HSE run on Zr3S (Cmcm), (010) surface, 5.0 Å film finished: electronic density of states near the Fermi level (within about 0.2 eV) = 0.930 states/eV per atom
r²SCAN run on CsBeBr3 (Cmc21), S substituting for Br (next to 2 Be), 1 in 18 finished: lattice parameter along the a axis = 7.575 Å, b lattice parameter = 14.19 Å, lattice parameter c = 6.261 Å, average distance from the dopant site to its 2 nearest neighbors = 2.072 Å, ΔV_atom/V_atom = -0.188 %
r²SCAN run on ordered In₀.₇₅Ga₀.₂₅Se₀.₇₅S₀.₂₅, gallium-site lead (Pb_Ga) in a sheet, 1 in every 4 substituted finished: lattice parameter along the a axis = 3.979 Å, b lattice parameter = 6.865 Å, vertical height h between the lowest and highest atoms = 5.486 Å, average distance from the dopant site to its 4 nearest neighbors = 2.870 Å, ΔA_atom/A_atom = 2.230 %
GGA-PBEsol run on ZnCuCr4Se8 (F-43m) finished: mean atomic volume = 19.6 Å³ per atom
GGA-PBEsol run on MnWN₂ (P6₃/mmc, #194), tungsten-site molybdenum (Mo_W), 1 in every 8 substituted finished: ΔE_sub = -0.21 eV
r²SCAN run on tetragonal spinel GeCu₂O₄, copper-site molybdenum (Mo_Cu), 1 in every 8 substituted (remark: doubtful: the moment doesn't fit the electron count, so bands are partly filled on this k-mesh) finished: theoretical highest occupied to lowest unoccupied eigenvalue gap = 0.000 eV
r²SCAN run on Hf₂AlGe₄ (P-4m2, #115), hafnium-site manganese (Mn_Hf), 1 in every 8 substituted finished: electronic density of states near the Fermi level (within about 0.4 eV) = 0.312 states/eV per atom, spin polarisation in the vicinity of the Fermi level = 12.87 %, net spin magnetization integrated over the cell = 2.8 μ_B, maximum site-projected spin moment = 3.718 μ_B
r²SCAN run on Rh3Co5 (P2/m) finished: lattice parameter along the a axis = 4.433 Å, b lattice parameter = 2.630 Å, lattice parameter c = 8.590 Å, calculated density = 10.16 g/cm3, mean nearest-neighbour (NN) spacing = 2.553 Å, conventional unit cell angle β = 99.89 degrees
r²SCAN run on HfTi₂C₂N (P3m1, #156), neutral carbon-site vacancy (V_C) (next to 6 Ti), 54 atoms per supercell, pure elements as reference finished: E_form = 1.39 eV
PET-OMat-S (machine-learned potential) run on (110)-oriented WSb₂S surface (C2/m, #12), slab thickness = 12.5 Å finished: E_surf = 0.75 J/m2
r²SCAN run on BaSnOsO₆ (C2, #5) finished: mean atomic volume = 15.8 Å³ per atom
r²SCAN run on MgRh2In (Cmcm) finished: calculated density = 9.162 g/cm3, mean nearest-neighbour (NN) spacing = 2.694 Å, lattice parameter along the a axis = 6.280 Å, b lattice parameter = 8.908 Å, lattice parameter c = 4.470 Å, average distance between Rh and its 12 nearest neighbours = 2.862 Å
DFT-LDA run on Sc₂Ni₃Sn₂ (R3m, #160), neutral nickel-site vacancy (V_Ni) (11-fold site), supercell of 28 atoms finished: electronic density of states near the Fermi level (within about 0.4 eV) = 0.669 states/eV per atom
r²SCAN run on Sr₂IrCd₂ (C2/m, #12) finished: electronic density of states near the Fermi level (within about 0.4 eV) = 0.479 states/eV per atom
r2SCAN+D3(BJ)-ATM run on Ti₃MoS₄Se₂Te₂ (Cm, #8) (remark: doubtful: it includes the strain energy of another functional's geometry) finished: formation energy = -1.04 eV atom⁻¹
GGA-PBEsol run on (100)-oriented Ti₂TaNi₂Al₅ surface (P4/mbm, #127), slab thickness = 12.9 Å finished: workfunction = 4.10 eV